[harmonic transition-state theory on RPBE//rev-vdW-DF2] reaction Ru(cymene)(chd)* → Ru(cymene)* + chd* on Ru(10-15) precovered with 11.8 H per nm², 1.69 nm² cell, chd: 1,3-cyclohexadiene, cymene: p-cymene (remark: the barrier may be far too high, as the path may not begin at the reactant's lowest pose; may be too fast, as any rise to the separated fragments isn't counted): log10 of the reaction probability per collision from the gas (300 °C, if the layer doesn't block it) = -11.8